Computed values

CaCu5-type NdPt5, Y_Nd, 1 out of 6 | DFT-PBEsol | electronic DOS in a window of about ±0.4 eV centered on the Fermi energy 1.452 states/eV per atom | spin polarisation near the Fermi level 56.51 % | net spin magnetic moment per cell 15.64 Bohr magnetons | largest single-site spin moment (m_max) 3.171 Bohr magnetons
CaCu2Zn3 [P6/mmm, hexagonal], Ta_Ca, 1 out of 6 | MS-B86bl | electronic DOS in a window of about ±0.4 eV centered on the Fermi energy 0.411 states/eV per atom
Sc3FeC3 [Cmcm, orthorhombic] | N12 | electronic DOS in a window of about ±0.4 eV centered on the Fermi energy 0.642 states/eV per atom | spin polarisation near the Fermi level 0.77 % | largest single-site spin moment (m_max) 0.378 Bohr magnetons
Ru3AuAl4 [Pmmm, orthorhombic] | SCAN+rVV10 | electronic DOS in a window of about ±0.4 eV centered on the Fermi energy 0.240 states/eV per atom
Nb9SeS8 [Cc, monoclinic], middle dopant pair | SCAN+rVV10 | electronic DOS in a window of about ±0.4 eV centered on the Fermi energy 0.592 states/eV per atom
SrPdAg4 [F-43m, cubic], O_i (q = 0), supercell size: 24 atoms | DFT-r2SCAN | electronic DOS in a window of about ±0.4 eV centered on the Fermi energy 0.280 states/eV per atom
SrMgRh2Ge2 [P4mm, tetragonal], As_Ge (site 1 of 2), 1 out of 8 | HSEsol | electronic DOS in a window of about ±0.4 eV centered on the Fermi energy 0.298 states/eV per atom
Ti4AuC2As [P-6m2], Li substituting for Au, 1 in 4 | vdW-DF-cx | electronic DOS in a window of about ±0.4 eV centered on the Fermi energy 0.678 states/eV per atom
C15 TiCo2, Ag_Co, 1 out of 16 | SOGGA11 | electronic DOS in a window of about ±0.4 eV centered on the Fermi energy 1.602 states/eV per atom
La2RhFeSi4 [Pm] | SG4 | electronic DOS in a window of about ±0.4 eV centered on the Fermi energy 0.492 states/eV per atom
Mn3Cu3Se8 [R-3m, rhombohedral], V_Cu (q = 0) (4-fold site), supercell size: 28 atoms | DFT-r2SCAN | electronic DOS in a window of about ±0.4 eV centered on the Fermi energy 0.492 states/eV per atom | spin polarisation near the Fermi level 36.39 % | net spin magnetic moment per cell 17.3 Bohr magnetons | largest single-site spin moment (m_max) 3.616 Bohr magnetons
delta-AuSn [P63/mmc], Ga substituting for Au, 6.25% Ga | mBEEF | electronic DOS in a window of about ±0.4 eV centered on the Fermi energy 0.360 states/eV per atom
Sc5Te3 [P63/mcm] | r2SCAN+SOC | electronic DOS in a window of about ±0.4 eV centered on the Fermi energy 0.811 states/eV per atom
Ti2FeRh2CuAl2 [P-4m2], neutral Ti-on-Rh antisite (site 1 of 2), 32-atom cell | DFT-r2SCAN | electronic DOS in a window of about ±0.4 eV centered on the Fermi energy 0.435 states/eV per atom | spin polarisation near the Fermi level -11.96 % | net spin magnetic moment per cell 3.165 Bohr magnetons | largest single-site spin moment (m_max) 1.347 Bohr magnetons
PtIn2 [Fm-3m, cubic], Cd_Pt, 25% Cd doping | MS0 | electronic DOS in a window of about ±0.4 eV centered on the Fermi energy 0.379 states/eV per atom
Pd7SnGe2 [Fmmm] | SOGGA | electronic DOS in a window of about ±0.4 eV centered on the Fermi energy 0.324 states/eV per atom
Sc3Ni3Li2ZnAl3 [Imm2, orthorhombic] | DFT-r2SCAN | electronic DOS in a window of about ±0.4 eV centered on the Fermi energy 0.566 states/eV per atom | polycrystalline shear modulus in the Voigt-Reuss-Hill approximation 55.45 GPa | E_Hill 140.9 GPa | energy of mixing ΔE_mix (reference states: ScNiZnAl and ScNiLiAl, both in space group F-43m) -9.380 meV/atom | Poisson's ratio (Voigt–Reuss–Hill average) 0.271 | vL (polycrystal) 6.265 km s⁻¹
TiSn3S6Te2 [P3m1, trigonal], Cl_S (site 3 of 6), 1 out of 24 | DFT (LDA) (remark: doubtful) | electronic DOS in a window of about ±0.4 eV centered on the Fermi energy 0.376 states/eV per atom
LaAg2Si2 [I4/mmm], Al substituting for Si, 1 in 10 | DFT-PBEsol | electronic DOS in a window of about ±0.4 eV centered on the Fermi energy 0.287 states/eV per atom
Pd2Au5Zn [Pbam, orthorhombic] | DFT-r2SCAN | electronic DOS in a window of about ±0.4 eV centered on the Fermi energy 0.259 states/eV per atom
Mg4Rh2Ag3 [P-3m1, trigonal], Mg_Rh (q = 0), supercell size: 36 atoms | TM | electronic DOS in a window of about ±0.4 eV centered on the Fermi energy 0.340 states/eV per atom
YbCd2Sb2 [P-3m1], neutral C interstitial, 30-atom cell | DFT-PBEsol | electronic DOS in a window of about ±0.4 eV centered on the Fermi energy 0.272 states/eV per atom
L12 AuCu3 [Pm-3m] | DFT-PBEsol | electronic DOS in a window of about ±0.4 eV centered on the Fermi energy 0.289 states/eV per atom
CuIn2 [I4_1/acd, tetragonal], In_Cu (q = 0), supercell size: 24 atoms | DFT-r2SCAN | electronic DOS in a window of about ±0.4 eV centered on the Fermi energy 0.295 states/eV per atom
GeSiC3 [Cm, monoclinic], P_C (site 6 of 6), 1 out of 18 | DFT (LDA) | electronic DOS in a window of about ±0.4 eV centered on the Fermi energy 0.133 states/eV per atom
Ba2Zn [I4/mmm] | DFT-r2SCAN | electronic DOS in a window of about ±0.4 eV centered on the Fermi energy 0.927 states/eV per atom
MgPtIn [F-43m, cubic] | PBEsol+SOC | electronic DOS in a window of about ±0.4 eV centered on the Fermi energy 0.440 states/eV per atom
Sc5Pd2As [Fmmm, orthorhombic] | DFT-PBEsol | electronic DOS in a window of about ±0.4 eV centered on the Fermi energy 0.964 states/eV per atom
Hf5Ga2C3 [C2/m, monoclinic], V_C (q = 0) (site 1 of 2), supercell size: 30 atoms | DFT-r2SCAN | electronic DOS in a window of about ±0.4 eV centered on the Fermi energy 0.316 states/eV per atom
hexagonal niobium diboride, Ni_Nb, 1 out of 8 | DFT-PBEsol | electronic DOS in a window of about ±0.4 eV centered on the Fermi energy 0.284 states/eV per atom
CrPdAs [P-62m] | OFR2 | electronic DOS in a window of about ±0.4 eV centered on the Fermi energy 0.325 states/eV per atom | spin polarisation near the Fermi level 5.54 % | largest single-site spin moment (m_max) 3.068 Bohr magnetons
NiAg2Zn5 [I4/mmm, tetragonal], V_Zn (q = 0) (13-fold site), supercell size: 32 atoms | r2SCAN+rVV10 | electronic DOS in a window of about ±0.4 eV centered on the Fermi energy 0.259 states/eV per atom